{"compound": "CdKP", "space_group": "P63/mmc", "method": "HSE06", "calculated min. direct gap [eV]": 1.03}
{"compound": "Cs3PO4", "space_group": "I-42m", "method": "G0W0 with the Bethe-Salpeter equation (from r²SCAN)", "remark": "estimated for the indirect exciton, with the direct one at 5.56 eV", "calculated E_g^opt (G0W0+BSE) [eV]": 5.43}